First-principles data

## CsCl-type NiAl Σ3 (112)[1-10] symmetric tilt boundary with Co replacing Al, solute concentration per unit boundary area: 1.24 nm⁻²
LDA + Landauer transport results
remark: the same calculation in r2SCAN missed its lab check on pure metals' clean boundaries; the functionals differ widely on the added resistance; what a magnetic solute adds depends strongly on the functional; may not be converged
specific resistance, ↑ spin channel only: 0.673 fΩ m²
specific resistance of the spin-down channel: 0.953 fΩ m²

## manganese at the Σ5 [001](310) symmetrical tilt grain boundary in fcc copper, on Cu sites, solute coverage 1.24 atoms/nm²
r2SCAN + Landauer transport results
remark: this method missed its lab check on pure metals' clean boundaries; the functionals differ widely on the added resistance; what a magnetic solute adds depends strongly on the functional; may not be converged
specific resistance, ↑ spin channel only: 0.295 fΩ m²
specific resistance of the spin-down channel: 0.360 fΩ m²

## CsCl-type RuAl Σ3 (111)[1-10] symmetric tilt boundary with Co replacing Ru, solute concentration per unit boundary area: 3.24 nm⁻²
LDA + Landauer transport results
remark: the same calculation in r2SCAN missed its lab check on pure metals' clean boundaries; the functionals differ widely on the added resistance; what a magnetic solute adds depends strongly on the functional; the functionals differ on the solute's moment; may not be converged; its magnetic state is unsure
specific resistance, ↑ spin channel only: 2.38 fΩ m²
specific resistance of the spin-down channel: 2.38 fΩ m²

## cobalt at the Σ5 [001](310) symmetrical tilt grain boundary in fcc rhodium, on Rh sites, solute coverage 1.09 atoms/nm²
LDA + Landauer transport results
remark: the same calculation in r2SCAN missed its lab check on pure metals' clean boundaries; what a magnetic solute adds depends strongly on the functional; may not be converged
specific resistance, ↑ spin channel only: 1.06 fΩ m²
specific resistance of the spin-down channel: 1.08 fΩ m²

## Co at the (10-12)[1-210] symmetric tilt grain boundary in hcp Ru, on Ru sites, solute coverage 2.92 atoms/nm²
LDA + Landauer transport results
remark: the same calculation in r2SCAN missed its lab check on pure metals' clean boundaries; what a magnetic solute adds depends strongly on the functional; the functionals differ on the solute's moment; may not be converged; its magnetic state is unsure
specific resistance, ↑ spin channel only: 0.988 fΩ m²
specific resistance of the spin-down channel: 0.988 fΩ m²

## Co-for-Si substitution at the (110) twin boundary of MnP-structure NiSi, solute concentration per unit boundary area: 2.94 nm⁻²
PBEsol + Landauer transport results
remark: the same calculation in r2SCAN missed its lab check on pure metals' clean boundaries; what a magnetic solute adds depends strongly on the functional; may not be converged
specific resistance, ↑ spin channel only: 3.10 fΩ m²
specific resistance of the spin-down channel: 3.30 fΩ m²

## bcc Mo Σ9 (114)[1-10] symmetrical tilt grain boundary containing Mn, on Mo sites, solute coverage 2.37 atoms/nm²
PBEsol + Landauer transport results
remark: the same calculation in r2SCAN missed its lab check on pure metals' clean boundaries; what a magnetic solute adds depends strongly on the functional; the functionals differ on the solute's moment; may not be converged; its magnetic state is unsure
specific resistance, ↑ spin channel only: 1.66 fΩ m²
specific resistance of the spin-down channel: 1.66 fΩ m²

## Σ13 (31-40)[0001] symmetric tilt grain boundary in hcp Ti
PBEsol + Landauer transport results
remark: the same calculation in r2SCAN missed its lab check; a lower structure may exist; its magnetic state is unsure
specific resistance, ↑ spin channel only: 4.56 fΩ m²
specific resistance of the spin-down channel: 4.56 fΩ m²

## Σ7 (312) twin boundary in B20 CoSi
PBEsol + Landauer transport results
remark: the same calculation in r2SCAN missed its lab check on pure metals' clean boundaries; sensitive to the cell, as the crystal has few channels; its magnetic state is unsure
specific resistance, ↑ spin channel only: 63.2 fΩ m²
specific resistance of the spin-down channel: 63.2 fΩ m²

## Mn_Sc substitution at the Σ5 (310)[001] STGB in Cu3Au-type Al₃Sc, solute concentration per unit boundary area: 0.95 nm⁻²
r2SCAN + Landauer transport results
remark: this method missed its lab check on pure metals' clean boundaries; what a magnetic solute adds depends strongly on the functional; may not be converged
specific resistance, ↑ spin channel only: 4.09 fΩ m²
specific resistance of the spin-down channel: 3.70 fΩ m²

## Mn substituting for Mo at the (112)[1-10] symmetric tilt grain boundary in C11b MoSi2, 1.22 solute atoms per nm²
r2SCAN + Landauer transport results
remark: this method missed its lab check on pure metals' clean boundaries; the functionals differ widely on the added resistance; what a magnetic solute adds depends strongly on the functional; the functionals differ on the solute's moment; may not be converged; sensitive to the cell, as the crystal has few channels
specific resistance, ↑ spin channel only: 41.6 fΩ m²
specific resistance of the spin-down channel: 30.8 fΩ m²